According to GFN1-xTB (tight binding), diamond-cubic Ge (space group Fd-3m, #227) has a DOS within ~0.2 eV of EF of 0.022 states/eV per atom, a VRH shear modulus G of 32.77 GPa, a Hill Young's modulus EH of 84.94 GPa, a C11 of 103.9 GPa, a C12 of 52.23 GPa and a C44 of 38.42 GPa. Measurements on Ge (Fd-3m) find a shear modulus of 54.5 GPa (isotropic aggregate from single-crystal elastic data), a Young's modulus of 129 GPa, a C11 of 129 GPa (diamond), a C12 of 48.3 GPa (single crystal, 298 K) and a C44 of 67.1 GPa (diamond structure).
According to PET-OMat-S (machine-learned potential), N4 Ta3 W1 (space group P2/m, #10) has a lowest q = 0 optical phonon frequency ν_opt (minus sign if imaginary) of 75.49 cm^-1.
According to PBE+D3(BJ), ZnZrI6 (space group R3) (+4.5% shear strain between [11-20] and [1-100]) has a directional harmonic mean hole mass ⟨1/mh*⟩⁻¹ of 0.625 m_0, a strain energy of 1.970 meV/atom and a shear component of the stress tensor of 0.383 GPa.
According to GW (G0W0@LDA), CdZn2Se3 (space group P3m1) has a calculated bandgap of 1.5 eV.
According to HSEsol, LiVP3O10H (space group C2) (remark: doubtful: the step to a band edge, which was taken from another method's bands, may not hold here) has a calculated bandgap of 3.0 eV.
According to SCAN, CrAlO2Cl2 (space group Pmm2) (remark: doubtful) has a directional harmonic mean hole mass ⟨1/mh*⟩⁻¹ of 1.230 m_0.
At the PET-MAD-S 1.6 (machine-learned potential) level, As1 Au1 Cl6 K2 (space group Fm-3m, #225) (remark: without LO-TO splitting) shows a maximum zone-center phonon frequency (no LO-TO splitting) of 293 cm^-1.
According to DFT (PBE), In1 N4 Nb1 Sr2 (space group C2/m, #12) has a conduction-band effective mass of 0.35 m_0.
At the r2SCAN+D3(BJ) level, As4 S4 Se1 Te1 (space group Imm2, #44) (-3% axial strain in the [100] direction) shows a strain energy of 6.715 meV/atom and an axial stress under uniaxial loading (tensile positive) of -2.572 GPa.
According to PET-OMAD-S+D3(BJ) (machine-learned potential), Cl1 Cu1 Ga1 P1 (space group I2₁2₁2₁, #24) (+2% biaxial strain parallel to (100)) has an average volume per atom of 20 Å³/atom.
At the MACE-MPA-0 (machine-learned potential) level, As1 Mn1 Sb1 Ti1 (space group P3m1, #156) shows an average volume per atom of 19 Å³/atom.
At the DFT (PBEsol) level, γ''-FeN (-1.2% biaxial strain parallel to (001)) shows a D_calc of 6.357 g/cm3, a mean nearest-neighbour distance of 1.810 Å, a shortest Fe nearest-neighbour distance of 1.810 Å, a maximum first-shell bond length around iron of 1.810 Å and an ε⊥ (normal to the (001) plane) of 1.843 %.
According to mBJ, Al1 Lu1 O6 Sc1 Y1 (space group R3, #146) (remark: doubtful) has a conduction-band effective mass of 2.68 m_0.
At the r2SCAN+rVV10 level, ordered Bi₂Se₀.₅S₀.₅ (space group P-3m1, #164) shows a DOS within ~0.4 eV of EF of 0.388 states/eV per atom.
At the RPBE level, O3 Pb1 Ru1 (space group Pm-3m, #221) (at 7.5 GPa) shows a magnetic moment of 0.3 μB per atom.
According to r2SCAN+D3(BJ)-ATM, HfGeSi2O8 (space group Pm) has a conduction-band effective mass of 0.66 m_0.